Calculated properties

compound, space group, case, theory, result
As16In15Mo, Fmm2, -, HSEsol, calculated bandgap energy 0.0 eV
Os2B3, P63/mmc, -, r2SCAN meta-GGA, "phonon-limited resistivity at room temperature along the most conductive direction (r2SCAN) 7.85 micro-ohm cm; r2SCAN electrical resistivity anisotropy ratio (max/min) 2.50; phonon-limited resistivity at 77 K from the Ziman formula (r2SCAN) 1.12 micro-ohm cm; r2SCAN phonon-limited TCR at room temperature 0.417 % per K; τ_Drude (300 K, r2SCAN) 20.6 fs; r2SCAN plasma frequency 4.92 eV"
Nb8O14Sr, Pbam, interstitial cobalt atom, r2SCAN meta-GGA, effective volume of one added cobalt atom 7.9 Å³; change in the cell's net magnetic moment due to a single cobalt interstitial 2.22 Bohr magnetons
Mn2Pd7Sn3, I4/mmm, (101) surface, r2SCAN meta-GGA, workfunction 4.5 eV
monoclinic C5Nb6, -, antimony dissolved at low concentration, r2SCAN meta-GGA, enthalpy of solution of Sb substituting for Nb 4.97 eV; solution energy of Sb on the Nb site at saturation 4.97 eV; volume change per Sb atom substituting for Nb 4.9 Å³
CoPd3Si8, Pm-3m, "(110) surface, no spin", GGA-PBEsol, E_surf 1.2 J/m^2
Ir2SiZr, Pnma, -, r2SCAN meta-GGA, formation energy -1.0 eV per atom
O9Pb3Ti2Zr, Pmm2, thallium incorporated on the lead sublattice, "the study of a defect (r²SCAN, along one configuration coordinate)", defect electron-phonon coupling strength (Huang-Rhys S) 21.7; room-temperature linewidth of the acceptor emission band 0.577 eV